First-principles data

Formula & Case & Functional & Remark & Binding energy offset of the nickel 2p3/2 photoemission peak from the substrate's own peak [eV] \\
\hline
bare NiSi(010), in the setting Pnma, whose b is the shortest axis & surface Ni atom (bonded to 6 Si, and to N of the adsorbate; 1.7 Å below the adsorbate-free surface's top heavy atom) beside adsorbed atomic N, coverage 0.89 per nm² & PBEsol ΔSCF on r2SCAN+rVV10 geometries & its lab check passed, but had no case like this; the thin slab distorts; the surface is metastable, as it has a lower form & -0.39 \\